DFT results

WRh4Pt4 (I4/mmm, no. 139) by r2SCAN => permittivity at 633 nm (ε1) -16, permittivity at 633 nm (ε2) 46
URe2 (Cmcm, no. 63) by r2SCAN => permittivity at 633 nm (ε1) -2.5, permittivity at 633 nm (ε2) 38
Y2Ni2Ge3 (Cmcm) by r2SCAN => permittivity at 633 nm (ε1) 8.1, permittivity at 633 nm (ε2) 19
MgAg6Ge (P4/mmm, no. 123) by r2SCAN => permittivity at 633 nm (ε1) -20, permittivity at 633 nm (ε2) 11
NaCaPt2P2 (Pmc21, no. 26) by r2SCAN => permittivity at 633 nm (ε1) 10, permittivity at 633 nm (ε2) 21
ScZrCo2 (Fm-3m, no. 225) by r2SCAN => permittivity at 633 nm (ε1) 11, permittivity at 633 nm (ε2) 16
YAg2 (Imma, no. 74) by r2SCAN => permittivity at 633 nm (ε1) -12, permittivity at 633 nm (ε2) 9.1
Sr2CuAu4Zn3 (P-4m2, no. 115) by r2SCAN => permittivity at 633 nm (ε1) -13, permittivity at 633 nm (ε2) 14
CaAgAuSi2 (I-4m2, no. 119) by r2SCAN => permittivity at 633 nm (ε1) -0.25, permittivity at 633 nm (ε2) 7.4
LaPtIn2 (Cmcm) by r2SCAN => permittivity at 633 nm (ε1) 1.8, permittivity at 633 nm (ε2) 24
Ba2AgAuBi2 (P-6m2, no. 187) by r2SCAN+rVV10 => permittivity at 633 nm (ε1) 15, permittivity at 633 nm (ε2) 25
SrPd4Si4 (I4/m) by r2SCAN => permittivity at 633 nm (ε1) 16, permittivity at 633 nm (ε2) 16
GaSn2 (C2/m, no. 12) by r2SCAN => permittivity at 633 nm (ε1) -35, permittivity at 633 nm (ε2) 32
Th4AmO10 (I4/mmm) by r2SCAN => permittivity at 633 nm (ε1) 4.7, permittivity at 633 nm (ε2) 0.35
CaGaSi (P-6m2, no. 187) by r2SCAN => permittivity at 633 nm (ε1) 6.9, permittivity at 633 nm (ε2) 3.8
Zr2CoGa3 (P63/mmc) by r2SCAN => permittivity at 633 nm (ε1) 7.0, permittivity at 633 nm (ε2) 19
ScSe2S (Cmcm, no. 63) by r2SCAN+rVV10 => permittivity at 633 nm (ε1) -6.4, permittivity at 633 nm (ε2) 3.1
Sc2SnSe (Pmmn, no. 59) by r2SCAN => permittivity at 633 nm (ε1) 2.7, permittivity at 633 nm (ε2) 16
Sc5Ru4Ga (P4/mmm, no. 123) by r2SCAN => permittivity at 633 nm (ε1) 6.1, permittivity at 633 nm (ε2) 12
Sr3Rh2Pd2Sb4 (P-3m1, no. 164) by r2SCAN+rVV10 => permittivity at 633 nm (ε1) -1.8, permittivity at 633 nm (ε2) 12
In9SnTe6 (I4/m) by r2SCAN+rVV10 => permittivity at 633 nm (ε1) 6.3, permittivity at 633 nm (ε2) 42
La2Ag4GaAl3 (P-4m2, no. 115) by r2SCAN => permittivity at 633 nm (ε1) -7.0, permittivity at 633 nm (ε2) 15
TaV2W2Si10 (I4/mmm, no. 139) by r2SCAN => permittivity at 633 nm (ε1) 19, permittivity at 633 nm (ε2) 15
Ca2Cu2Al (Immm, no. 71) by r2SCAN => permittivity at 633 nm (ε1) -12, permittivity at 633 nm (ε2) 10
Sc5Mg2Pd2In (P4/mbm, no. 127) by r2SCAN => permittivity at 633 nm (ε1) -1.3, permittivity at 633 nm (ε2) 15
Ti6CN (P-31c, no. 163) by r2SCAN => permittivity at 633 nm (ε1) -0.98, permittivity at 633 nm (ε2) 22
LuRuGe (Pnma) by r2SCAN => permittivity at 633 nm (ε1) 2.6, permittivity at 633 nm (ε2) 17
Ga12Al6Sn (R-3m, no. 166) by r2SCAN => permittivity at 633 nm (ε1) -43, permittivity at 633 nm (ε2) 29
La3GaO (P4/mmm, no. 123) by r2SCAN => permittivity at 633 nm (ε1) -9.8, permittivity at 633 nm (ε2) 20
V2RhPd2 (I4/mmm, no. 139) by r2SCAN => permittivity at 633 nm (ε1) -6.1, permittivity at 633 nm (ε2) 35
Pd2Pt6In (P42/mnm, no. 136) by r2SCAN => permittivity at 633 nm (ε1) -16, permittivity at 633 nm (ε2) 20
SrCa (Pmma, no. 51) by r2SCAN => permittivity at 633 nm (ε1) -6.1, permittivity at 633 nm (ε2) 8.6